We ran r2SCAN+rVV10 on AuTi3Sb5 (space group P21/m) and found that its density is 8.30 g/cm3, its energy relative to the most stable decomposition products is 110 meV atom⁻¹, its cohesive energy is 3.96 eV/atom and its total DOS at the Fermi energy is 0.44 per eV per atom.